According to LAK on r2SCAN geometries, a Zn atom (bonded to 4 O; 3.87 Å from the defect) at interstitial H (charge -1; as a hydroxyl; nearest metals Zn at 2.4 Å, Zn at 2.5 Å, Zn at 2.6 Å, Zn at 2.6 Å and Ga at 3.2 Å) in amorphous Ga-Zn oxide (Ga:Zn = 1:2) (remark: such values missed their lab check; a learned potential made the glass; metals trap two of the electrons, and in HSE06 such forms are almost never as stable as charge +1; includes a lasting rearrangement of the glass) has a ⁶⁷Zn quadrupole coupling C_Q (eQV_zz/h) of 28.0 MHz.